Computed values

[SG4] Zr4AgAu3Zn8 (space group Imm2) (remark: doubtful: it includes the strain energy of another functional's geometry): ΔE_f = -0.35 eV/atom
[DFT-LDA] CaPd4Sn2 (space group I4/mcm), (101) facet, 8.7 Å slab: density of states N(E) averaged over approximately E_F ± 0.2 eV = 0.439 states/eV per atom
[DFT (PBEsol)] Sc2RuZn4 (space group P4/nmm): ΔE_f = -0.41 eV/atom
[r2SCAN meta-GGA] Y6NiSi2 (space group P-62m): B_0 = 65 GPa
[DFT-LDA] Rh2Co, (0001) film, about 13 Å thick ({111} on the underlying cubic axes): magnetic moment per atom = 0.54 μ_B/atom
[DFT (PBEsol)] VMo4GeSi2 (space group C2/c): density of states N(E) averaged over approximately E_F ± 0.4 eV = 0.593 states/eV per atom
[HSE06 hybrid DFT] HfTiSi2O8 (space group Pm), point defect S_O (site 8 of 8), substitution level 1/32: substitution energy E_sub = 4.87 eV
[optB88-vdW] VW5Mo6 (space group Immm), point defect Pb_Mo (next to 2 V and 6 W), substitution level 1/12: density of states N(E) averaged over approximately E_F ± 0.4 eV = 0.588 states/eV per atom
[HSE06 hybrid DFT] Mg3Ir2RhIn3 (space group P-62m), (10-10) facet, 13.2 Å slab: calculated energy gap = 0.00 eV
[HSE06+D3(BJ)] ordered In0.625Ga0.375Se (space group P3m1), point defect Zn_In (site 5 of 5), substitution level 1/15 (remark: doubtful): net magnetic moment of the simulation cell (spin only) = 0.500 μB, maximum local spin moment = 0.082 μB
[HSE06 hybrid DFT] WPO5 (space group C2/c), point defect As_O (site 2 of 3), substitution level 1/20: substitution energy E_sub = 4.89 eV
[DFT (PBEsol)] Sr3RhN3 (space group P63/m), neutral Sr interstitial, 28-atom cell, from the pure elements: energy of formation = 1.42 eV